Calculated properties

With r²SCAN+U, we obtain for Rb2CrO3 (space group C2/c) a VB effective density of states at 300 K of 5.9e+20 cm^-3, an energy offset ΔE to the next same-spin valence band of 0.15 eV and an absolute energy difference between the majority- and minority-spin VBMs of 1.71 eV.
Calculations on Ca3InSb2N (space group Immm) with r²SCAN+rVV10 (remark: metallic, and in good metals electrons carry most of the heat) yield a bulk/shear modulus ratio of 1.87, a longitudinal sound velocity vL of 4.53 km s⁻¹, a shear sound velocity of 2.53 km s⁻¹, an average speed of sound of 2.82 km s⁻¹, a T_Debye of 289 K and a κph,min of 0.63 W/(m·K).
With DFT-r2SCAN, we obtain for Fr₃CuF₆ (space group P1̄) a minimum Cu–F interatomic distance of 1.90 Å and a minimum Fr–F interatomic distance of 2.87 Å.
Calculations on Ba₃Rh₂O₉ (space group R3̄c) with DFT-r2SCAN yield an elastic stiffness constant C11 of 158 GPa, an elastic stiffness constant C12 of 64.5 GPa, an elastic stiffness constant C13 of 43.0 GPa, an elastic stiffness constant C33 of 118 GPa, an elastic stiffness constant C44 of 23.3 GPa and an elastic stiffness constant C14 of -0.8 GPa.
With DFT-r2SCAN, we obtain for ScZrRu (space group Ima2) a ρλ product along the least favorable axis of 15.8 ×10⁻¹⁶ Ω m².
Calculations on NaLaNb₄O₁₂ (space group I4/mmm) with DFT-r2SCAN yield a ΔE(VB1–VB2) of 0.00 eV.
With DFT-r2SCAN, we obtain for La₅Co₅Ga (space group Cmcm) a PDOS(EF) of lanthanum 5d orbitals per eV per atom of La of 0.66, a PDOS(EF) of lanthanum 4f orbitals per eV per atom of La of 0.082, a PDOS(EF) of cobalt 3d orbitals per eV per atom of Co of 0.53, a PDOS(EF) of gallium 4s orbitals per eV per atom of Ga of 0.034 and a PDOS(EF) of gallium 4p orbitals per eV per atom of Ga of 0.46.
With DFT-r2SCAN, we obtain for Y₅ZrAs₆ (space group C2/m) a bandwidth of hyperbolic dispersion of 0.00 eV and an average interband contribution to Im(ε) in the 800–2500 nm range of 3.8.